Simulation summary

DD-PBE0 on HSE06 geometries gives Cr on Ga's site in zinc-blende GaAs [F-43m] (charge 0, spin 3/2, about C3v symmetry, nucleus: As with 4 Ga at 2.45 Å, 6.14 Å from the atom with the most spin, mean of 3 alike) (remark: the isotropic part lacks core polarization) an isotropic ⁷⁵As hyperfine coupling a of 9.64 MHz and an axial ⁷⁵As hyperfine coupling b (A∥ = a + 2b) of 0.34 MHz.
r²SCAN+rVV10 gives the reaction HfBr3* + F* + SiBr4(g) → HfBr4* + SiFBr3(g) at a top Hf atom (originally bonded to 6 F; already out on the surface, 6.3 Å from its lattice site) on fluorinated monoclinic HfO2(-111), with 18.3 F per nm² (in a rebuilt form of the surface, 1.31 nm² cell) (remark: not checked against measurements; a state may be metastable; the surface has many rebuilt forms, and lower ones may exist; the surface is metastable, as it has a lower form) a reaction energy of the ligand's uptake of 0.01 eV.
r²SCAN on PBEsol geometries predicts that copper atoms randomly occupying iridium lattice sites in Ir [Fm$\bar{3}$m, cubic] (5.8 defects per 100 lattice sites) has a rough share of the projected density of states at the Fermi level (on Ir) of 97 % and a rough share of the projected density of states at the Fermi level (on Cu) of 3 %.
r²SCAN+rVV10 gives the reaction N-H* + Si2Cl6 → N-Si(SiCl3)Cl2* + HCl (first ligand exchange; SiCl3 = trichlorosilyl) on TiN(111), with a full layer of NH in the places of the next N (0.93 nm² simulation cell) (remark: not checked against measurements) an adsorption energy before reaction (negative if bound) of -0.53 eV, a reaction energy (from the separated reactants to the separated products) of 0.58 eV, a reaction energy (from the separated reactants to the separated products, at the best site found) of -0.69 eV, a reaction energy (from the separated reactants to the adsorbed products, before desorption) of 0.30 eV and a desorption energy of the gaseous product of 0.28 eV.
HSE06 predicts that a pair made of Ti replacing Al and C replacing N in AlN (charge -1, spin 1/2, about Cs symmetry, nucleus: C with 3 Al at 1.89 to 1.92 Å and 1 Ti at 1.93 Å, part of the defect, 1.93 Å from the atom with the most spin) has an isotropic ¹³C hyperfine coupling a of -12.0 MHz, an axial ¹³C hyperfine coupling b (A∥ = a + 2b) of 1.33 MHz, a net spin on the atom (in its Voronoi cell) of -0.021 electrons, a net s spin on the atom (in its PAW sphere) of -0.002 electrons and a net p spin on the atom (in its PAW sphere) of -0.018 electrons.
HISS predicts that a Si vacancy with 2 added H atoms near the HfO$_{2}$/Si(001) interface (at a depth of 3.1 Å in Si, measured from interface 1 between its upper (001) face and HfO$_{2}$) (remark: one site in one model; the passivant doesn't stay bonded at the defect; includes a wider rearrangement of the stack; its rebonding leaves an atom further out short of a bond; its depth differs with its charge; the same calculation in HSE06 missed its lab check) has a transition level above valence band of Si (+4/0) of 0.46 eV.
HSE06 gives Rh replacing Zr in monoclinic ZrO$_{2}$ [P2$_{1}$/c, monoclinic] (charge 0, spin 1/2, about C1 symmetry, nucleus: O with 1 Rh at 2.07 Å and 3 Zr at 2.17 to 2.29 Å, 2.07 Å from the atom with the most spin) an isotropic ¹⁷O hyperfine coupling a of 0.22 MHz, an axial ¹⁷O hyperfine coupling b (A∥ = a + 2b) of -3.05 MHz, a quadrupole coupling eQVzz/h of ¹⁷O of -4.39 MHz, a field-gradient asymmetry η of 0.26, a net spin on the atom (in its Voronoi cell) of 0.011 electrons and a net p spin on the atom (in its PAW sphere) of 0.006 electrons.
PBEsol gives rock salt Al0.67Sc0.33N with C on 4.17% of the anion sites and O on 4.17% of the anion sites (stress-free, Al$_{32}$Sc$_{16}$C$_{2}$N$_{44}$O$_{2}$ SQS supercell, one configuration) (remark: not checked against measurements) a lattice constant a of 4.221 Å.
CCSD(T)//ωB97X-D3(BJ) gives the gas-phase dissociative ionization e⁻ + SeCl(NEt2) → Se(NEt2) + Cl⁺ + 2 e⁻ (remark: not checked against measurements) a thermochemical threshold energy at 0 K of 15.43 eV.
ωB97M-V/SMD//B3LYP-D4 gives the second transition state in the aqueous cleavage of the Si-O bond of Si(OH)3-OTi(OH)3 (a cluster model of a silicate of Ti) by acid hydrolysis with H3O⁺ (3 further explicit waters, etchant at 1 mol/L, associative path; at this point: Si-O breaks) a Si-O Wiberg bond order (bond to the leaving group) of 0.23, an intrinsic atomic orbital charge on the central Si of 1.91 e and an intrinsic atomic orbital charge on the leaving O of -0.64 e.
r2SCAN predicts that a vacant Si site near the SiO$_{2}$/Si(001) interface (structural model 3) (Si side of interface 2, 2.0 Å in, site bound to 4 Si) (remark: one site in one model; one charge is only metastable; a nearby site is lower; a lower state of another sort isn't counted; the defect moves or rebonds away from this site; includes a wider rearrangement of the stack; not converged with the cell's size; the same calculation in HSE06 missed its lab check) has a transition level above valence band of Si (+2/0) of -1.14 eV.
HSE06-D3(BJ)//r²SCAN+rVV10 with a CCSD(T) cluster correction predicts that the etch step (*N)2(*NH)Si(OCH3) + HF(g) → (*N)2(*NH)SiF + CH3OH(g) (HF replacing OCH3) on β-Si$_{3}$N$_{4}$(0001) with 6.0 × 10¹⁴ NH$_{2}$/cm² and 6.0 × 10¹⁴ NH/cm² (lateral cell size: 1.50 nm²) (remark: not checked against measurements) has an adsorption energy before reaction (negative if bound) of -0.77 eV.